Computed values

amorphous InGaZnO4 of low density (5.24 g/cm³), Zn atom (bonded to 3 O and 1 H; to 4 O without the defect; 1.65 Å from the defect) at an O vacancy holding one H (charge -1; as H on metal; the missing O was bonded to 1 Ga and 2 Zn; nearest metals Zn at 1.6 Å, Ga at 1.7 Å, Zn at 2.1 Å, Zn at 2.8 Å and Zn at 3.7 Å); DFT (r2SCAN) (remark: such values missed their lab check; a learned potential made the glass; it may ionize in a larger cell; metals trap two of the electrons, and in HSE06 such forms are almost never as stable as charge +1); ⁶⁷Zn quadrupolar coupling constant C_Q -25.3 MHz; asymmetry parameter of the nuclear quadrupole interaction 0.15